Ba<sub>2</sub>SrCaSe<sub>4</sub> (barium strontium calcium selenide) in P2/m was studied in DFT (PBEsol), where its formation energy equals -2.04 eV per atom. CaMg<sub>8</sub>Rh<sub>4</sub> intermetallic in I4/mmm was studied in PET-MAD-S 1.6 (machine-learned potential), where its formation energy equals -0.37 eV per atom. BaLaS2F in P4/nmm was studied in r2SCAN+SOC, where its formation energy equals -2.96 eV per atom. Pb2 Se1 Te1 in Pmmn was studied in hybrid DFT (HSE06), where its formation energy equals -0.52 eV per atom. Zr6Ru2Li3Zn in I4mm was studied in r2SCAN+SOC, where its formation energy equals -0.11 eV per atom. Within DFT (r2SCAN), Sr2MgP2 in Cmc21 is found to have a formation energy of -1.23 eV per atom. Within hybrid DFT (HSE06), MnCo<sub>4</sub>Ga<sub>5</sub> intermetallic in P4/mmm (remark: doubtful: it includes the strain energy of another functional's geometry) is found to have a formation energy of -0.08 eV per atom. Cl2 I1 Li2 Tl1 in I-42m was studied in DFT (PBEsol), where its formation energy equals -1.42 eV per atom.